RPBE ΔSCF on r²SCAN+rVV10 geometries run on gaseous bis(tert-butyl)tellurium (Te(tBu)2), Te atom (bonded to 2 C), molecule in vacuo (remark: its lab check passed, but lacked some of these elements) finished: core-level Te 3d5/2 binding-energy shift (relative to Te bonded to 2 C in gaseous TeEt2) = -0.56 eV
r²SCAN+rVV10 run on Pt adatom on bare GaN(10-10), adsorption only, no surface reaction (remark: this method missed its lab check) finished: atomic binding energy to the surface, referenced to the atom in vacuum (positive if bound) = 4.08 eV
harmonic transition-state theory on RPBE//rev-vdW-DF2 run on elementary step CH3CH(CH3)OH* → CH3CH(CH3)O* + H* on EtCp-covered Ru(0001) (1.9 EtCp nm⁻²), A = 1.59 nm² (remark: any barrier to entering the layer is left out; may be too fast, as any rise to the separated fragments isn't counted) finished: common logarithm of the reaction probability per surface collision from the gas phase at 300 °C, layer blocking not included = -11.0
ωB97X-D3(BJ) run on gaseous SbH2(NCO)⁻, doublet, anion of: dihydrido(isocyanato)antimony finished: net Hirshfeld charge on the Sb atom = -0.08 e, per-atom H Hirshfeld charge = -0.08 e, Hirshfeld charge on the isocyanato ligand = -0.76 e, Sb Hirshfeld spin population = 0.80, Hirshfeld Nα − Nβ for each H atom = 0.02, Hirshfeld spin population on the isocyanato ligand = 0.16
PBEsol on HSE06 geometries run on Si, interstitial Hf, charge +1, spin 3/2, about Td symmetry, nucleus: Si with 4 Si at 2.36 Å, 8.06 Å from the atom with the most spin, mean of 24 alike (remark: the isotropic part lacks core polarization) finished: isotropic ²⁹Si hyperfine parameter A_iso = -3.14 MHz, axial spin-dipolar term b of the ²⁹Si A-tensor (A∥ = a_iso + 2b) = -0.09 MHz
rev-vdW-DF2 run on cluster of 6 Ir atoms on the bare (010) surface of α-MoO3, most stable configuration found, no reaction with the surface (remark: the same calculation in r2SCAN+rVV10 missed its lab check; rests on an intact structure that is metastable against reacting with the surface) finished: reaction energy for dissociation into adsorbed fragments of 4 and 2 atoms = 1.79 eV
r²SCAN+rVV10 run on amorphous Si3N4 with surface densities of 4.3 NH2 and 4.3 NH per nm², reaction N-H* + HfCp2Cl2 → N-Hf(C5H5)Cl2* + CpH (HfCp2Cl2 = dichlorobis(cyclopentadienyl)hafnium), supercell area of 1.16 nm² (remark: not checked against measurements; its edge-sharing tetrahedra may be unusually reactive; one patch of a glass that a learned potential made; the slab has a lower form) finished: reaction energy to the adsorbed products, relative to the separated reactants = 0.29 eV, reaction energy from the separated reactants to the separated products = 0.75 eV, energy of the separated products relative to the separated reactants, with surface annealing = 0.08 eV, desorption energy of the gaseous by-product = 0.46 eV
r²SCAN+rVV10 run on zinc blende GaN with Mg on 16.7% of the cation sites and Si on 16.7% of the cation sites, stress-free, one quasi-random Ga32Mg8Si8N48 cell finished: ECN of Ga = 3.9, mean Ga bond length = 1.940 Å, ECN of Si = 3.9, mean Si bond length = 1.772 Å, ECN of Mg = 3.9, mean Mg bond length = 2.028 Å
r²SCAN run on fcc-Ir(111)/melt-quenched-W2N/fcc-Ir(111) stack with a barrier of about 10 Å, lowest-energy configuration among 3 small samples, ordered bottom → top, parallel close-packed directions, leads aligned to each other (remark: a learned potential made the glass) finished: lower iridium net Bader charge per unit area = -5.1 e/nm², total Bader net charge of the W2N divided by cross-sectional area = 10.6 e/nm², top Ir net Bader charge per unit interface area = -5.6 e/nm²
HSE06 run on alpha-Al2O3 [R-3c, rhombohedral], Fe-for-Al substitution, total magnetic moment 2 μB for q = +1 and 3 μB for q = 0, metastable configuration at q = 0 (remark: a lower electronic state was found) finished: configuration-coordinate difference ΔQ between the q = +1 and q = 0 equilibrium geometries = 1.35 amu^½ Å, maximum displacement of any atom between the q = +1 and q = 0 geometries = 0.18 Å
HSE06-D3(BJ)//r²SCAN+rVV10 run on germanium (100) surface in the 2×1 reconstruction with one fluorine atom at each end of every dimer, etch step (*Ge)GeF3 + HF(g) → *GeH + GeF4(g) (HF breaking the last Ge-Ge back bond; once the site has reacted with 2 F2), in-plane cell area of 1.28 nm² (remark: its k-points omit Γ, so the gap may be too wide; may include the relief of strain in an etched pit) finished: calculated thin-slab band gap including surface states after the reaction step and removal of any gaseous product = 1.85 eV, E_HOMO − E_vac of the slab (after the step, any gaseous product desorbed) = -7.60 eV, E_LUMO of the reacted slab (E_vac = 0, any gas product removed) = -5.76 eV
optB86b-vdW run on a parallel bilayer of WSe2 midway between AbA BcB and AbA CaC stacking, at +1% biaxial strain, sites lettered from the bottom, anions in capitals (remark: not checked against measurements; sensitive to the choice of valence shells) finished: energy relative to AbA BcB stacking = 16.55 meV per unit cell, perpendicular distance between facing atomic planes of neighbouring layers = 3.301 Å